DFT results

Compound  System  Method  Remark  Result
Cl in place of O in the a-SiO2 stack between TaN(001) electrodes, with an added 4.0 O/nm²  d = 2.5 Å from the electrode's outermost plane, interface 1, 1 Si + 1 Ta coordination, 8.0×10¹³ cm^-2  r2SCAN  one site in one model  Bader electrons gained by the electrode from the defect 0.53; shortest bond length of the Cl atom, to Si 2.09 Å; Bader partial charge of Cl -0.78 e
F on O's site in a stack of monoclinic HfO2(010) between TiN(001) electrodes  interface 1, m-HfO2 side, 4.4 Å from the electrode's surface plane, site bonded to 3 Hf, 9.4×10¹³ /cm²  LAK  one site in one model; includes another atom's leaving its site  Bader electrons gained by the electrode from the defect 0.53; Bader partial charge of F -0.82 e
an O vacancy in a stack of amorphous Al2O3 between Mo(110) electrodes  1.1 Å from the electrode's outer plane at interface 1, at a site bonded to 1 Al + 3 Mo, 8.9×10¹³ per cm²  HSE06  one site in one model  Bader electrons gained by the electrode from the defect 1.14
substitutional Cl_O in a TiN(111)/o-Hf0.5Zr0.5O2/TiN(111) stack  d = 1.6 Å from the electrode's outermost plane, interface 1, 3 Ti + 1 Zr coordination, 6.3×10¹³ cm^-2  HSE06  one site in one model; the defect moves or rebonds away from this site; run without spin  Bader electrons gained by the electrode from the defect 0.48; Bader partial charge of Cl -0.94 e
Al-substituted Hf site in an a-HfO2 stack with TaN(001) electrodes on both sides and 4.8 more O per square nanometre  d = 2.7 Å from the electrode's outermost plane, interface 1, 1 N + 6 O coordination, 8.0×10¹³ cm^-2  r2SCAN  one site in one model  Bader electrons gained by the electrode from the defect -0.39; shortest bond length of the Al atom, to O 1.79 Å; Bader partial charge of Al 2.58 e
F in place of O in the W(001)/Hf0.5Zr0.5O2 (orthorhombic)/W(001) heterostructure  d = 2.2 Å from the electrode's outermost plane, interface 2, 1 W + 2 Zr coordination, 7.5×10¹³ cm^-2  HSE06  one site in one model  Bader electrons gained by the electrode from the defect 0.27; Bader partial charge of F -0.82 e
Al on Hf's site in a stack of amorphous HfO2 between Ru(0001) electrodes  2.6 Å from the electrode's outer plane at interface 1, at a site bonded to 5 O + 3 Ru, 10.5×10¹³ per cm²  r2SCAN  one site in one model; includes another atom's leaving its site  Bader electrons gained by the electrode from the defect -0.43; shortest bond length of the Al atom, to O 1.76 Å; Bader partial charge of Al 2.57 e
single missing O atom in a stack of amorphous Al2O3 between two TiN(001) electrodes with 5.2 further O atoms per nm²  d = 2.1 Å from the electrode's outermost plane, interface 2, 1 Al + 1 Ti coordination, 8.6×10¹³ cm^-2  r2SCAN  one site in one model  Bader electrons gained by the electrode from the defect 0.78; shortest Ti-Al distance across the vacancy 4.19 Å